formula, symmetry, case, theory, remark, result, experiment
ordered Cd0.2Hg0.4Zn0.4Se, Imm2, -, r2SCAN, -, mean atomic volume 26.5 Å^3/atom, -
SnRuMg2, P6_3/mmc, -, PBEsol, -, mean atomic volume 19.1 Å^3/atom, -
LaSi, Cmcm, -, PBEsol, -, calculated band gap Eg 0.00 eV, "LaSi (Pnma): band gap 0 eV (metallic, no gap)"
Zn2CdO3, Cc, -, PBEsol, doubtful: the gap is so narrow that the bands may be crossed or inverted, calculated lowest direct band-gap energy E_dir 0.097 eV, -
InRhZrMg, F-43m, "(110) facet, 11.6 Å film", HSE06, -, calculated band gap Eg 0.00 eV, -
CdSbO2Cl, P2_1/m, "(010) facet, 6.0 Å film", LDA, -, VBM depth below vacuum 6.01 eV, -
PtSSe, Pm, "two-dimensional crystal, 1 layer", rev-vdW-DF2, doubtful: it includes the strain energy of another functional's geometry, enthalpy of formation -0.32 eV atom⁻¹, -
In2Au4ScLa, R-3m, "Cd atom occupying an Au lattice site (14-fold site), 1 in 16", r²SCAN+SOC, -, density of electronic states g(E) within roughly 0.4 eV on either side of the Fermi level 0.414 states/eV per atom, -
Co2Sc7S2, Imm2, "(010) facet, 6.8 Å film", r²SCAN+rVV10, -, density of electronic states g(E) within roughly 0.2 eV on either side of the Fermi level 1.137 states/eV per atom, -
Ir4FeRu, Pmmm, "neutral Ir vacancy (next to 1 Fe, 7 Ir and 4 Ru), 36-atom cell", HSE03, doubtful, M_tot per cell 20.04 μ_B, -
Pd3Sb2, Ibam, -, HSE06, -, density of electronic states g(E) within roughly 0.2 eV on either side of the Fermi level 0.335 states/eV per atom, -
Al2CuNi3Hf2, P3m1, "neutral interstitial Ni, 32-atom cell", r2SCAN, -, density of electronic states g(E) within roughly 0.4 eV on either side of the Fermi level 0.505 states/eV per atom, -